Computed values

With MACE-MPA-0 (machine-learned potential), we obtain for a (11-20)-oriented surface of rhombohedral lanthanum chromium arsenide (LaCrAs2) (R-3m) (6.0 Å thick film) an E_surf of 1.0 J/m². Calculations on the (101) surface of NbV4Pt5 (P4/mmm) (10.7 Å film) with DFT (PBEsol) yield an E_surf of 2.9 J/m². Calculations on a (11-20)-oriented surface of rhombohedral Fe3CoNi intermetallic (R3m) (3.7 Å thick film) with PET-OMat-S (machine-learned potential) (remark: not the ground state) yield an E_surf of 2.3 J/m². With DFT (PBEsol), we obtain for the (11-20) surface of CuIrS2 (R-3m) (10.7 Å film) an E_surf of 1.1 J/m².